DFT-r2SCAN gives an O atom (bonded to 1 In and 2 Ga; 2.42 Å from the defect) at interstitial H (charge -1; as H on metal; nearest metals Ga at 1.6 Å, Zn at 1.8 Å, Ga at 2.8 Å, Ga at 2.9 Å and Ga at 3.0 Å) in amorphous phase of In-Ga-Zn-O with 1:4:1 cation stoichiometry (remark: not checked against measurements; a learned potential made the glass; usually not the lowest form at this charge; without the cell's charged background, about 0.2 eV higher per unit of positive charge; with the core hole its sign may differ) an O 1s BE shift (initial state only) vs. mean O BE of the defect-free film of -0.92 eV and an initial-state chemical shift of the O 1s XPS binding energy from the same atom's defect-free value of -0.51 eV. DFT-r2SCAN gives rhombohedral Ni2AuSn4 (R-3m) (remark: not checked against measurements) a ballistic-limit conductance per cross-sectional area, current crossing the (0001) plane of 0.425 ×10¹⁵ S/m², a ballistic-limit conductance per cross-sectional area, current crossing the (10-10) plane of 0.673 ×10¹⁵ S/m², a ballistic-limit conductance per cross-sectional area, current crossing the (11-20) plane of 0.650 ×10¹⁵ S/m², a ballistic-limit conductance per cross-sectional area, current crossing the (10-11) plane of 0.671 ×10¹⁵ S/m² and an orientation-averaged ballistic conductance per unit area of 0.579 ×10¹⁵ S/m². r²SCAN on r²SCAN+rVV10 geometries gives a surface Co atom (bonded to 9 Co, and to S of the adsorbate; 0.1 Å above the adsorbate-free surface's top heavy atom; one of 2 alike) beside intact adsorbed PhSH on adsorbate-free Co(0001) (adsorbed at an areal density of 1.19/nm²) (remark: at best metastable, as a reacted form is lower) a net Bader charge of the cobalt atom in the ground state of 0.04 e, a Q_Bader of Co (final state, incl. core-hole charge) of -0.05 e, a local spin magnetic moment on Co in the ground state of 1.70 Bohr magnetons and an on-site spin magnetic moment μ_s of Co (XPS final state, with core hole) of 0.45 Bohr magnetons. PBEsol on HSE06 geometries predicts that Ca on Al's site next to Ga on Al's site in wurtzite AlN (P63mc) (charge +1, spin 1, about C1 symmetry, nucleus: Al with 4 N at 1.85 to 1.93 Å, 1.93 Å from the atom with the most spin) has a ²⁷Al quadrupolar coupling constant of 7.63 MHz and a net spin within the atom's Voronoi cell of 0.002 electrons. r²SCAN + transition-state theory with a kT/h prefactor predicts that a Si dangling bond back-bonded to three Si atoms near the SiO2/Si(001) interface (0.7 Å into the Si from interface 2, total charge 0, reaction: Si-H + H2O → Si-OH + H2) (remark: one path at one site in one model; not checked against measurements) has a lg(k_f/s⁻¹), ZPE-corrected, at 125 °C of -6.0, a lg(k_f/s⁻¹), ZPE-corrected, at 400 °C of 1.9, a log10 k_−1 (k_−1 in s⁻¹, reverse step, ZPE-corrected) at 125 °C of -10.5 and a log10 k_−1 (k_−1 in s⁻¹, reverse step, ZPE-corrected) at 400 °C of -0.7. DFT-PBEsol predicts that the band of the wag of H bonded to Mo and Si (the higher in wavenumber of 2 such; one mode per cell) at the reacting site before the step SiH2Cl* → SiH2* + Cl* (earlier: SiH2Cl2 dissociates at its bond to Cl) on bare Mo(110) (1.1 nm² cell) (remark: such values missed their lab check in r2SCAN+rVV10) has a harmonic frequency of 515 cm⁻¹. DFT-r2SCAN gives Ag_i migration in orthorhombic titanium disilicide (Cmcm) (a < c < b) (remark: not checked against measurements) a migration barrier within the (010) plane of 1.59 eV, an upper bound on the barrier to 3D long-range migration, E_m of 2.50 eV and a formation energy of the highest transition state for Ag migration, referenced to bulk Ag of 6.32 eV. LC-ωPBE-D3(BJ)/SMD//B3LYP-D4 gives the aqueous cleavage of the In-O bond of In(OH)2(H2O)-OZn(OH)(H2O)2 (a cluster model of an oxide of In, Ga, Zn or Sn, such as IGZO or ITO) by H2O2 (keeping its O-O bond) (plus 3 explicit H2O, etchant conc. 1 M, route beginning with attachment of the incoming group to the metal) (remark: this method missed its lab check; in ωB97M-V/SMD it lies below a neighboring minimum, so is no barrier from that side; includes the metal's uptake of water; the metal may hold too few waters; forms with a further bridge, which can be much lower, were left out) a ΔG(separated reactants → TS2) at 25 °C (H transfer) of -0.6 kJ/mol.